Task: estimate the PBEsol on HSE06 geometries result for La on Hf's site next to Nb on Hf's site in monoclinic HfO2 in P21/c (charge +2, spin 1, about C1 symmetry, nucleus: Nb with 7 O at 1.87 to 2.27 Å, part of the defect, 7.77 Å from the atom with the most spin).
Answer: Voronoi spin population of the atom 0.000 electrons

Task: estimate the DFT-HSE06 result for Be incorporated on the Ga sublattice adjacent to an As monovacancy in gallium monoarsenide (charge -1, spin 1/2, about Cs symmetry, nucleus: Ga with 3 As at 2.51 to 2.64 Å and 1 Ga at 2.85 Å, 3.55 Å from the atom with the most spin, mean of 2 alike) (remark: this charge is never the stable one).
Answer: Voronoi spin population of the atom 0.045 electrons, s-orbital spin population in the atom's PAW sphere 0.013 electrons, net p-electron spin within the atom's projector augmented-wave sphere 0.009 electrons and integrated d spin density inside the atomic PAW sphere 0.007 electrons

Task: estimate the r2SCAN on HSE06 geometries result for W incorporated on the Zr sublattice in m-zirconium(IV) oxide (charge 0, spin 1, about C1 symmetry, nucleus: W with 7 O at 2.02 to 2.20 Å, part of the defect and with the most spin).
Answer: Voronoi spin population of the atom 1.455 electrons

Q: What does DFT-HSE06 give for Ti incorporated on the Hf sublattice adjacent to an O monovacancy in hafnium(IV) silicate in I4₁/amd (charge -2, spin 1, about Cs symmetry, nucleus: Si with 3 O at 1.69 to 1.70 Å, 2.85 Å from the atom with the most spin)?
A: The Voronoi spin population of the atom is 0.045 electrons, the s-orbital spin population in the atom's PAW sphere is -0.009 electrons, the net p-electron spin within the atom's projector augmented-wave sphere is -0.002 electrons and the integrated d spin density inside the atomic PAW sphere is 0.007 electrons.

Q: What does DD-PBE0 on HSE06 geometries give for Ir incorporated on the Si sublattice in 4H-carborundum (4H polytype, charge -2, spin 3/2, on the hexagonal site of Si, about C3v symmetry, nucleus: Ir with 4 C at 2.06 to 2.08 Å, part of the defect and with the most spin)?
A: The Voronoi spin population of the atom is 1.203 electrons.

Q: What does DD-PBE0 on HSE06 geometries give for F on N's site next to F on N's site in wurtzite GaN in P63mc (charge +1, spin 1/2, about C1 symmetry, nucleus: Ga with 3 N at 1.97 to 1.99 Å and 1 Ga at 2.51 Å, 3.13 Å from the atom with the most spin) (remark: this charge is never the stable one)?
A: The Voronoi spin population of the atom is 0.052 electrons.

Task: estimate the DD-PBE0 on HSE06 geometries result for interstitial N next to interstitial N in wurtzite AlN in P63mc (charge -1, spin 1/2, about C1 symmetry, nucleus: Al with 5 N at 1.90 to 2.00 Å, 1.91 Å from the atom with the most spin).
Answer: Voronoi spin population of the atom 0.008 electrons

Q: What does DFT-HSE06 give for a P-on-In antisite defect adjacent to a P-on-In antisite defect in indium monophosphide (charge +1, spin 1/2, about C1 symmetry, nucleus: In with 4 P at 2.54 to 2.61 Å, 6.35 Å from the atom with the most spin) (remark: this charge is never the stable one)?
A: The Voronoi spin population of the atom is 0.016 electrons, the s-orbital spin population in the atom's PAW sphere is 0.004 electrons, the net p-electron spin within the atom's projector augmented-wave sphere is 0.007 electrons and the integrated d spin density inside the atomic PAW sphere is 0.003 electrons.

Task: estimate the r2SCAN on HSE06 geometries result for Hg on Mg's site in MgO in Fm-3m (charge +1, spin 1/2, about D4h symmetry, nucleus: Hg with 6 O at 2.17 to 2.29 Å, part of the defect and with the most spin).
Answer: Voronoi spin population of the atom 0.228 electrons

Q: What does DD-PBE0 on HSE06 geometries give for a substitutional C impurity adjacent to a substitutional S impurity in germanium (at the measured lattice, charge +1, spin 1/2, about C3v symmetry, nucleus: Ge with 4 Ge at 2.45 Å, 5.76 Å from the atom with the most spin, mean of 3 alike)?
A: The Voronoi spin population of the atom is 0.015 electrons.

Q: What does DD-PBE0 on HSE06 geometries give for interstitial Ag in beta-Si3N4 in P63/m (charge 0, spin 1/2, about C3h symmetry, nucleus: Ag with 9 N at 2.53 to 2.86 Å and 3 Si at 2.71 Å, part of the defect and with the most spin)?
A: The Voronoi spin population of the atom is 0.426 electrons.

Task: estimate the r2SCAN on HSE06 geometries result for Al incorporated on the Y sublattice adjacent to Al incorporated on the Y sublattice in cubic yttrium sesquioxide (charge -1, spin 1/2, on the Y site with 6 O at a mean 2.28 Å and the Y site with 6 O at a mean 2.28 Å, about C1 symmetry, nucleus: Y with 6 O at 2.24 to 2.39 Å, 3.83 Å from the atom with the most spin).
Answer: Voronoi spin population of the atom 0.117 electrons